Simulation summary

When a sheet of hexagonal GaTe (P63/mmc) (3 layers) is calculated with PBEsol+D3(BJ), the CBM depth below vacuum is 4.26 eV. We ran PBE on ScNb3Re2 intermetallic (Imm2, #44) and found that its heat of formation is -0.14 eV atom⁻¹. We ran PBEsol on a neutral Ge monovacancy (VGe) in Mg2GeSiO6 (R3, #146) (40-atom supercell, elemental reference states) and found that its formation energy is 10.77 eV. We ran PBE on the (001) surface of HfPdSi (Pnma) (7.6 Å film) and found that its average nearest-neighbor distance is 2.578 Å, its film thickness (nucleus to nucleus) is 6.159 Å and its shortest interatomic distance is 2.482 Å. When a (001) slab of MoNi intermetallic (thickness ≈ 11 Å, indexed as {001} in the underlying tetragonal cell, Mn substituted for the outermost Mo) is calculated with PBE, the net spin moment is 1.09 μB/atom. When the (110) surface of rock-salt TiC (Fm-3m, #225) (slab thickness = 7.6 Å) is calculated with PBEsol, the surface energy γ is 3.95 J m⁻². In experiments on TiC (Fm-3m), the mean surface energy is 1.19 J/m² (face). We ran PBE on GaAlNP (R3m, #160) and found that its min. optical phonon freq. at Γ (imag. as negative) is 116.2 cm⁻¹. We ran PBEsol on a neutral Al vacancy (next to 1 As and 3 Sb) in Al3AsSb2 (Cm) (30-atom cell, from the pure elements) (remark: doubtful) and found that its formation energy is 2.63 eV. We ran PBE on the (100) surface of tetragonal rutile SnO2 (slab thickness = 12.1 Å) and found that its average nearest-neighbor distance is 2.062 Å, its film thickness (nucleus to nucleus) is 11.81 Å and its shortest interatomic distance is 2.026 Å. We ran r2SCAN on Cd5SeTe4 (Cm, #8) and found that its cell parameter a is 7.928 Å, its lattice parameter b is 4.585 Å, its c-axis lattice parameter is 18.86 Å, its ρ is 5.634 g/cc, its average nearest-neighbor distance is 2.782 Å and its avg. distance from Se to its 4 NNs is 2.722 Å. When the (100) surface of α-cristobalite SiO2 (P4_12_12, #92) (slab thickness = 10.1 Å) is calculated with r2SCAN+D4, the CBM depth below vacuum is 4.48 eV. Experiment gives SiO2 (phase not stated) an electron affinity of 0.9 eV. We ran r2SCAN on the (001) surface of rutile MoO2 (P42/mnm) (5.4 Å film) and found that its surface energy γ is 1.32 J m⁻². We ran SCAN on a (110) slab of mercury telluride (HgTe) (film thickness ~12 Å) and found that its calculated min. direct gap is 0.356 eV. When the (11-20) surface of indium aluminum antimonide (In2Al3Sb5) (R3m, #160) (slab thickness = 4.5 Å) is calculated with LDA, the ionisation energy is 5.19 eV. We ran PBEsol on the (100) surface of nickel silicide (NiSi) (Pmmn, #59) (slab thickness = 7.4 Å) and found that its surface energy γ is 1.83 J m⁻². We ran r2SCAN+rVV10 on the (11-20) surface of In2AlSb2As (P3m1, #156) (slab thickness = 6.6 Å) and found that its CBM depth below vacuum is 4.64 eV.